formula & case & theory & remark & result \\
\hline
gas-phase ion-pair formation e⁻ + CuCl(NCMe) → CuCl⁻ + MeCN⁺ + e⁻ & NCMe: acetonitrile & ωB97M-V//ωB97X-D3(BJ) & not checked against measurements; unsure, as CCSD(T) disagrees & thermochemical threshold energy at 0 K 12.27 eV \\
amorphous Al$_{2}$O$_{3}$ with 7.2×10¹⁴ OH/cm² & reaction [C4H7O2]* + MoO2Cl2 → Cl* + [C4H7O2]MoO2Cl* at a full inhibitor layer of butanoic acid (bound by nPrCOOH + OH* → C4H7O2* + H2O; 4.5 per nm²), lateral cell area: 1.11 nm² & optB88-vdW//r²SCAN+rVV10 & not checked against measurements; in the adsorbed product the ligand only bridges to the surface; one patch of a glass that a learned potential made; the slab has a lower form & reaction energy (from the separated reactants to the adsorbed products) 0.40 eV \\
amorphous InGaZnO$_{4}$ quenched at 3 K/ps & O atom (neighbours Ga at 1.84 Å (which has 4 O), In at 2.04 Å (4 O), Zn at 2.05 Å (4 O); 2.81 Å from the defect) at an O vacancy (charge +1; the missing O was bonded to 3 In; nearest metals In at 2.1 Å, In at 2.2 Å, In at 2.3 Å, Zn at 2.9 Å and Ga at 3.4 Å) & LAK on r²SCAN geometries & a learned potential made the glass; this form is never the stable one in HSE06 & net s spin on the atom (in its PAW sphere) 0.006 electrons; net p spin on the atom (in its PAW sphere) 0.049 electrons \\
clean GaAs(001)-c(4×4)β & reaction Si2H6(g) → SiH3* + SiH3* (dissociative adsorption) at the two atoms of one dimer (bare As and bare As), the dimer is the middle one of its block, 1.28 nm² cell & HSE06-D3(BJ)//r²SCAN+rVV10 & not checked against measurements; other bonds change too & reaction energy (from the separated reactants to the product) 0.28 eV \\